compound, space group, case, functional, remark, result
Si(111) with a monolayer of H (one on each outermost Si atom), -, "etch step (*Si)GeF3 + H2O(g) → *SiH + GeF3(OH)(g) (H2O breaking the last Ge-Si back bond), computational cell spanning 1.15 nm² in the surface plane", transition-state theory on HSE06-D3(BJ)//r²SCAN+rVV10, r2SCAN+rVV10 missed its lab check on barriers, "log₁₀[r(1 Torr, 25 °C)/s⁻¹] for reaction from the gas phase (r per free site) -32.2; log₁₀[r(1 Torr, 250 °C)/s⁻¹] for reaction from the gas phase (r per free site) -17.5; log₁₀[r(1 Torr, 600 °C)/s⁻¹] for reaction from the gas phase (r per free site) -9.4; log10 of the elementary-step rate constant in s⁻¹ from the adsorbed state at T = 25 °C -25.2; log10 of the elementary-step rate constant in s⁻¹ from the adsorbed state at T = 250 °C -9.2"
bare (10-10) face of AlN, -, "Cl atom (bonded to Mo) of intact adsorbed MoO2Cl2, coverage 1.08 × 10¹⁴ cm⁻²", PBEsol ΔSCF on r²SCAN+rVV10 geometries, "its lab check passed, but had no case like this; partly dissociated, with a bond stretched by over 18%; at best metastable, as a reacted form is lower; less sure, as electrons probably drifted into a level that the hole pulls down", Cl 2p3/2 XPS peak position on a binding-energy scale zeroed at the adsorbate-free surface's vacuum level and calibrated with one measured line 204.12 eV
F on O's site in a stack of amorphous HfO2 between TiN(001) electrodes, -, "2.0 Å from the electrode's outer plane at interface 1, at a site bonded to 2 Hf + 1 Ti, 8.6×10¹³ per cm²", DFT-PBEsol, one site in one model; not checked against measurements, "formation energy at the metal gate Fermi level, chemical potentials from F2 and O2 molecules 0.50 eV"
α-quartz GeO2, P3121, interstitial Ti, DFT-r2SCAN, -, minimum Ti–O interatomic distance in charge state +4 1.71 angstrom; minimum Ti–O interatomic distance in charge state +2 1.74 angstrom; minimum Ti–O interatomic distance in charge state +1 1.78 angstrom; minimum Ti–O interatomic distance in charge state 0 1.77 angstrom
cubic boron arsenide, F-43m, "Se dopant on an As site (Se_As), using elemental reference phases for the atomic chemical potentials", r²SCAN with HSE06 band edges, not checked against measurements, defect formation energy with EF halfway between the VBM and CBM 1.38 eV; favored charge state for the Fermi level at the gap center 1 e
clean Si(001)-(2×1) under +1.5% biaxial strain, -, "reaction P (second layer) + Si (top layer) → P (top layer) + Si (second layer) (direct exchange between the top two layers; the two bonded atoms swap places directly, with no adatom or vacancy to help), cell cross-section 2.44 nm² parallel to the surface", transition-state theory on HSE06-D3(BJ)//r²SCAN+rVV10, not checked against measurements; a bare dimer is flat rather than buckled in some state; a higher saddle may lie on the way; its electronic state is in doubt; on this stretched face a flat dimer may be lower, base-10 logarithm of the barrier-crossing rate constant in s⁻¹ at 400 °C 1.3; base-10 logarithm of the barrier-crossing rate constant in s⁻¹ at 600 °C 4.0; base-10 logarithm of the barrier-crossing rate constant in s⁻¹ at 800 °C 5.7; base-10 logarithm of the barrier-crossing rate constant in s⁻¹ at 1000 °C 6.9
Al(CH3)3F on the (111) surface of molybdenum, -, -, RPBE//rev-vdW-DF2, "the same calculation in rev-vdW-DF2 missed its lab check; some starts fell apart, so it may be short-lived", "formation energy relative to Al(s), CH4(g), HF(g) and H2(g) -0.08 eV"
Nb5Ga13, Cmmm, "r2SCAN-relaxed structure, c < a < b", LAK, -, "ρ₀λ product along a (constant mean free path approximation) 25.4 ×10⁻¹⁶ Ω m²; ρ₀λ product along b (constant mean free path approximation) 49.1 ×10⁻¹⁶ Ω m²; product of bulk resistivity and electron mean free path for current along c, with constant mean free path 21.3 ×10⁻¹⁶ Ω m²; ρ0λ from the directionally averaged conductivity in the constant-mean-free-path approximation 28.1 ×10⁻¹⁶ Ω m²"